DFT results

DFT-PBEsol predicts that the (110) surface of NbVCo2 (space group P4/mmm) (5.9 Å film) (remark: doubtful) has a density of states within about 0.2 eV of the Fermi energy of 0.955 states/eV per atom and a largest on-site spin moment of 0.000 μB.
DFT (r2SCAN) predicts that tetragonal ordered Hf₀.₅Zr₀.₅Ag(110) (space group P4mm, #99) (9.7 Å slab) has a density of states within about 0.2 eV of the Fermi energy of 0.657 states/eV per atom.
EV93 gives tetragonal Mg₆CuZn (space group I4/mmm, #139) a density of states within about 0.2 eV of the Fermi energy of 0.372 states/eV per atom.
r2SCAN+D3(BJ) predicts that Zr2TiN (space group P63/mmc) has a density of states within about 0.2 eV of the Fermi energy of 0.767 states/eV per atom.